r²SCAN+rVV10 with HSE06 band edges predicts that Sb at the Se position in CsTeSe3 (P21/c, monoclinic) (4e site (0.45, 0.2, 0.58)) has a (+1/0) CTL above the VBM of 0.05 eV, a donor ionization energy (+1/0) of 1.26 eV, an acceptor ionization energy (0/-1) of 0.26 eV and a (0/-1) CTL below the CBM of 1.04 eV.
r²SCAN with HSE06 band edges gives the Al self-interstitial in T2-Al2MgC2 (remark: further charges may be stable) a (+3/+2) CTL above the VBM of 1.28 eV, a (+3/+2) CTL below the CBM of 1.21 eV, a (+2/+1) CTL above the VBM of 1.97 eV, a (+2/+1) CTL below the CBM of 0.53 eV, a (+1/0) CTL above the VBM of 2.48 eV and a donor ionization energy (+1/0) of 0.01 eV.
r²SCAN with HSE06 band edges gives Ni on In's site in In(SeO3)(OH) (P-1) (site 2i at 0.11 0.02 0.19) (remark: further charges may be stable) a (+1/0) CTL above the VBM of 1.07 eV, a donor ionization energy (+1/0) of 4.09 eV, an acceptor ionization energy (0/-1) of 1.73 eV and a (0/-1) CTL below the CBM of 3.44 eV.
DD-RSH-CAM predicts that the Sc self-interstitial in scandium tungsten oxide Sc6WO12 (R-3, rhombohedral) (remark: further charges may be stable) has a (+3/+2) CTL above the VBM of 4.08 eV, a (+3/+2) CTL below the CBM of 1.58 eV, a (+2/+1) CTL above the VBM of 4.55 eV and a (+2/+1) CTL below the CBM of 1.10 eV.
r²SCAN with HSE06 band edges gives C at the S position in zinc-blende ZnS an acceptor ionization energy (0/-1) of 0.99 eV, a (0/-1) CTL below the CBM of 2.38 eV, a (-1/-2) CTL above the VBM of 2.04 eV and a (-1/-2) CTL below the CBM of 1.33 eV.
DFT-HSE06 gives Sr at the Ag position in silver zinc indium sulfide AgZn2InS4 (I-42m, tetragonal) a (+1/0) CTL above the VBM of 2.15 eV and a donor ionization energy (+1/0) of 0.03 eV.
DFT-HSE06 gives the Si–Si complex (Si_{Hf}–Si_{Hf}) in hafnium zirconium oxide HfZrO4 (Pc, monoclinic) (long-range-ordered alloy) (remark: the host may rearrange around Si_Hf–Si_Hf(+2)) a (+2/+1) CTL above the VBM of 0.73 eV and a (+2/+1) CTL below the CBM of 4.85 eV.
DFT-r2SCAN predicts that the Li–Sn complex (Li_{i}–Sn_{Hf}) in monoclinic HfO2 has a (+1/-1) CTL above the VBM of 3.56 eV.
r²SCAN with HSE06 band edges predicts that Pm on Mg's site in MgSe2O5 (Pbcn) (remark: further charges may be stable; 4f levels left out) has a (+1/-1) CTL above the VBM of 2.96 eV and a (+1/-1) CTL below the CBM of 1.43 eV.
r²SCAN with HSE06 band edges predicts that Se vacancy in Zn5TeSe4 (I-4m2) (site 4f at 0 0.5 0.65) (remark: further charges may be stable) has a (+2/0) CTL above the VBM of 1.06 eV and a (+2/0) CTL below the CBM of 1.01 eV.
r²SCAN with HSE06 band edges predicts that Mg at the Al position in gallium aluminum nitride Ga2AlN3 (Imm2, orthorhombic) (remark: further charges may be stable) has an acceptor ionization energy (0/-1) of 0.79 eV and a (0/-1) CTL below the CBM of 2.98 eV.
DFT-HSE06 predicts that H in an interstitial position in double perovskite PtZnLa2O6 has a (+1/-1) CTL above the VBM of 2.32 eV and a (+1/-1) CTL below the CBM of 1.03 eV.
DFT-HSE06 gives a vacant Si site in MgSrBaSi2O7 (P21, monoclinic) (2a (0.44, 0.47, 0.6)) a (-1/-2) CTL above the VBM of 3.53 eV, a (-1/-2) CTL below the CBM of 2.77 eV, a (-2/-4) CTL above the VBM of 4.63 eV and a (-2/-4) CTL below the CBM of 1.67 eV.
DFT-HSE06 predicts that S on Ge's site next to interstitial H in diamond-cubic Ge (Fd-3m) (remark: at or just beyond a band edge in HSE06) has a (+1/-1) CTL above the VBM of 0.74 eV and a (+1/-1) CTL below the CBM of 0.01 eV.
DFT-HSE06 predicts that the O self-interstitial in scandium tantalum oxide ScTaO4 (Pnc2, orthorhombic) has a (+2/0) CTL above the VBM of 1.23 eV, a (+2/0) CTL below the CBM of 4.01 eV, a (0/-2) CTL above the VBM of 2.69 eV and a (0/-2) CTL below the CBM of 2.55 eV.
DFT-HSE06 gives W vacancy in WMoTe2Se2 (P-6m2) (remark: further charges may be stable) a (-1/-2) CTL above the VBM of 0.76 eV and a (-1/-2) CTL below the CBM of 0.30 eV.
DD-RSH-CAM predicts that a vacant S site in Cd2SeS (P3m1, trigonal) (remark: further charges may be stable) has a (+2/0) CTL above the VBM of 1.44 eV and a (+2/0) CTL below the CBM of 0.81 eV.
PBE0 gives In at the Zr position in m-ZrO2 (remark: the host may rearrange around In_Zr(+1)) a (+1/0) CTL above the VBM of 0.80 eV.
DFT-HSE06 predicts that a vacant Ag site in silver mercury aluminum sulfide AgHg2AlS4 (I-42m, tetragonal) (remark: further charges may be stable) has a (+1/-1) CTL above the VBM of 0.41 eV and a (+1/-1) CTL below the CBM of 1.15 eV.
DFT-HSE06 gives interstitial H in BaSi6ON8 (Imm2) a (+1/-1) CTL above the VBM of 3.14 eV and a (+1/-1) CTL below the CBM of 2.49 eV.
DFT-HSE06 gives Hf at the Y position in Y2C3N6 (R-3c, rhombohedral) a (+1/-1) CTL above the VBM of 4.23 eV, a (+1/-1) CTL below the CBM of 0.99 eV, a (-1/-3) CTL above the VBM of 5.11 eV and a (-1/-3) CTL below the CBM of 0.11 eV.
DFT-HSE06 predicts that As at the Te position in barium calcium telluride BaCaTe4 (P4/nbm, tetragonal) has an acceptor ionization energy (0/-1) of 0.03 eV and a (0/-1) CTL below the CBM of 0.82 eV.
r²SCAN with HSE06 band edges predicts that the As self-interstitial in calcium magnesium arsenide CaMg2As2 (P-3m1, trigonal) (remark: further charges may be stable) has a (+3/+2) CTL above the VBM of 0.06 eV, a (+3/+2) CTL below the CBM of 1.85 eV, a (+2/+1) CTL above the VBM of 0.29 eV, a (+2/+1) CTL below the CBM of 1.61 eV, a (+1/-1) CTL above the VBM of 0.67 eV and a (+1/-1) CTL below the CBM of 1.23 eV.
r²SCAN with HSE06 band edges predicts that N on O's site in Al2Sn(BO3)2F2 (I41/amd) (site 16h at 0 0.01 0.88) (remark: further charges may be stable) has an acceptor ionization energy (0/-1) of 2.17 eV and a (0/-1) CTL below the CBM of 3.16 eV.
DFT-HSE06 gives Cl at the O position in rutile GeO2 a (+1/0) CTL above the VBM of 3.71 eV and a donor ionization energy (+1/0) of 0.02 eV.
DD-RSH-CAM gives a substitutional In dopant in C (Fd-3m, cubic) a (+1/0) CTL above the VBM of 0.99 eV, a donor ionization energy (+1/0) of 4.59 eV, an acceptor ionization energy (0/-1) of 1.83 eV and a (0/-1) CTL below the CBM of 3.75 eV.
r²SCAN with HSE06 band edges predicts that Al on Sn's site in Cu2ZnSnS4 (I-42m) has an acceptor ionization energy (0/-1) of 0.07 eV and a (0/-1) CTL below the CBM of 1.08 eV.
r²SCAN+rVV10 with HSE06 band edges gives F on S's site in Ag2In2Te3S (C2) a (+1/-1) CTL above the VBM of 0.81 eV and a (+1/-1) CTL below the CBM of 0.25 eV.
r²SCAN with HSE06 band edges gives H in an interstitial position in alpha-CaSiO3 (C2/c, monoclinic) a (+1/-1) CTL above the VBM of 4.22 eV and a (+1/-1) CTL below the CBM of 2.31 eV.
r²SCAN with HSE06 band edges predicts that S at the O position in Hg2P2O7·2H2O (P-1, triclinic) (on the 2i (0.16, 0.76, 0.02) site) (remark: further charges may be stable) has a (+1/0) CTL above the VBM of 0.88 eV and a donor ionization energy (+1/0) of 2.89 eV.
r²SCAN with HSE06 band edges gives Co at the Mg position in MgSrSbF (P4/nmm, tetragonal) (remark: further charges may be stable) an acceptor ionization energy (0/-1) of 0.94 eV and a (0/-1) CTL below the CBM of 0.74 eV.
DD-RSH-CAM gives antisite Hf on the Ca sublattice in calcium hafnium oxide Ca2HfO4 (Pbam, orthorhombic) (remark: further charges may be stable) a (+2/+1) CTL above the VBM of 6.03 eV and a (+2/+1) CTL below the CBM of 0.96 eV.